1. Al1 F6 Li1 Rb2 in #225: the Bethe-Salpeter equation for an X-ray absorption spectrum (on r2SCAN's bands) Li K-edge XANES first-peak cross section (BSE) 30 Mb